Simulation summary

1. ordered Sc2Se1.5Te1.5 in C2, monoclinic: DFT (PBEsol) mean atomic volume 25.3 Å³/atom
2. HfTiVN3 in I4mm, tetragonal, ε_biax = -2.4% in the (001) plane: DFT (PBEsol) density of states N(E) averaged over approximately EF ± 0.2 eV 0.434 states/eV per atom, E_strain 29.04 meV per atom, mean in-plane stress σ∥ (positive = tensile) -20.41 GPa
3. Rb5Hg3 in P3m1, trigonal: DFT (PBE) calculated energy gap 0.00 eV
4. Cd3ZnS3Se in Pm, monoclinic: r2SCAN meta-GGA mean atomic volume 24.7 Å³/atom
5. NaBiTe2 in P4/mmm: MACE-MPA-0 (machine-learned potential) ΔHf -0.46 eV per atom
6. InB2N3 in Cmcm, orthorhombic: r²SCAN+rVV10 hole effective mass (harmonic mean over directions) 0.632 m_0
7. GaAl6PAs6 in Cm, monoclinic: PET-MAD-S 1.6 (machine-learned potential) wavenumber of the lowest-lying optical phonon at the Brillouin zone centre (negative if imaginary) 71.71 cm^-1
8. ordered NiGe0.125Si0.875 in Cm, monoclinic, biaxially strained by +1.6% in the (001) plane, cell otherwise fixed: r2SCAN meta-GGA (remark: doubtful) E_strain 7.257 meV per atom
9. Hf2CN in Pm, monoclinic: DFT (PBE) ΔHf -1.42 eV per atom
10. BiSbSe3 in R3m, rhombohedral: PBE+D3(BJ) (remark: without LO-TO splitting) maximum zone-center phonon frequency (no LO-TO splitting) 193 cm^-1
11. ThSi2 in Fm-3m, cubic: DFT-LDA density of states N(E) averaged over approximately EF ± 0.2 eV 0.749 states/eV per atom, E − E(I41/amd) 868.3 meV per atom
12. InScO3 in P6_3/mmc, hexagonal: DFT (PBEsol) mean atomic volume 12.7 Å³/atom
13. GeZrO3 in Amm2, on the lattice of GeSnO3: HSE06@PBE calculated energy gap 3.52 eV
14. Hf2TiSe6 in P-3m1, +0.8% biaxial strain in the (11-20) plane: PBE+D3(BJ) unit cell dimension a 3.665 angstrom, lattice parameter c 18.10 angstrom, ρ_calc 6.968 g/cm³, average nearest-neighbor distance 2.629 angstrom, min. Se–1NN distance 2.579 angstrom, longest Se bond length in the first coordination shell 2.660 angstrom
15. Co3NiGeSi3 in R3, rhombohedral, ε_biax = -2% in the (0001) plane: PET-OMat-S (machine-learned potential) E_strain 10.28 meV per atom, mean in-plane stress σ∥ (positive = tensile) -7.505 GPa
16. ZnHgSeTe in R3m: r2SCAN meta-GGA mean atomic volume 28.9 Å³/atom